Computed values

crystal; symmetry; functional; result
Ba₂Ga(OH)₇; No. 15; HSE06; "calculated minimum direct band gap 5.85 eV; calculated band gap including spin-orbit coupling 5.85 eV"
Sr3SnH2; Cmcm; r2SCAN+rVV10 shifted to the HSE06 gap; "zero-frequency electronic refractive index 3.32; electronic contribution to the dielectric constant 11.0; refractive index at a wavelength of 589 nm 2.73; Δn(λ → ∞) 0.253; double refraction for 589 nm light 0.623; direct optical absorption onset E_onset at 1 μm⁻¹ 0.92 eV"